DFT results

Compound; Space group; Case; Functional; Remark; Result
PdBi; P63/mmc; -; RPBE; not checked against measurements; "total Fermi surface area, summed over both spins 28.8 Å⁻²; average Fermi velocity 9.62 ×10⁵ m/s; density of states at the Fermi level 0.501 states/(eV atom)"
wurtzite GaN with Gd on 25% of the cation sites; -; stress-free, one quasi-random Ga36Gd12N48 cell; LDA; not checked against measurements; "basal-plane static dielectric constant at fixed strain 11.68; static k value along c at fixed strain 14.09"
low-density non-crystalline InGaZnO₄ (mass density 5.24 g/cm³); -; "In atom (neighbours O at 2.04, 2.08, 2.09, 2.31, 2.41 and 2.44 Å; nearest metal Zn at 2.83 Å), quenched sample no. 4, free of defects"; LAK ΔSCF on r2SCAN geometries; "not checked against measurements; a learned potential made the glass"; EB(In 3d) − ⟨EB(In 3d, defect-free film)⟩ -0.26 eV
shorted thin-film capacitor of wurtzite-structured Al₀.₆₇Sc₀.₃₃N(0001) with Ru-terminated RuAl(001) as top and bottom electrodes; -; RuAl of CsCl structure type constrained to the film's in-plane cell, ordered alloy 8 cationic layers thick with minority cations along zigzag chains, one domain, sharp interfaces; TASK on r2SCAN+rVV10 geometries; "not checked against measurements; the electrode is strained by up to 5.5%"; out-of-plane electric field Ez inside the film (negative if antiparallel to P) -3.9 MV/cm
initially bare InP(110), after adsorbing 10.9 H per nm²; -; 1.47 nm² cell; RPBE//r2SCAN+rVV10; "a rebuilt layer, which a real surface needn't reach; r2SCAN+rVV10 missed its lab check on level shifts"; change in the vacuum level from the unmodified surface, with potentials aligned deep in the slab 0.26 eV
amorphous oxide with a metal composition of In:Ga:Zn = 1:3:2; -; "Ga atom (neighbours O at 1.83, 1.85 and 1.91 Å; H at 1.62 Å; nearest metal Ga at 2.86 Å; 1.62 Å from the defect) at an O vacancy holding one H (charge 0; as H on metal; the missing O was bonded to 1 In and 3 Ga; nearest metals Ga at 1.7 Å, In at 2.2 Å, Ga at 2.3 Å, Ga at 2.4 Å and Ga at 3.0 Å)"; HSE06 on r2SCAN geometries; "not checked against measurements; a learned potential made the glass; this method's Ga and In couplings were 30 to 70% too small in two measured radicals; the isotropic part lacks core polarization; this form is never the stable one in HSE06"; "isotropic ⁶⁹Ga hyperfine interaction A_iso 196 MHz; ⁶⁹Ga principal HFCC (smallest in magnitude) 178 MHz; principal ⁶⁹Ga hyperfine coupling constant of intermediate magnitude 180 MHz; largest-magnitude ⁶⁹Ga A-tensor principal component 229 MHz"
Ta₂Si; I4/mcm; randomly distributed Si vacancies, 19% of Si sites, equivalent to 6.2 per 100 total lattice sites; r2SCAN on PBEsol geometries; -; density of states at the Fermi level 0.63 states/(eV atom)
Si–N bond scission by aqueous HF/H₃PO₄ in the SiN_x model cluster Si(NH₂)₃-NH₂; -; 3 extra explicit H2O, [preassociated etchant] = 1 M, associative alternative to the lowest-energy path found; r2SCAN-D4/SMD//B3LYP-D4; "this method missed its lab check; ωB97M-V's Si-N barriers are far below those from measured etch rates"; ΔG‡(25 °C, largest rise from reactants or any earlier minimum) 109.3 kJ/mol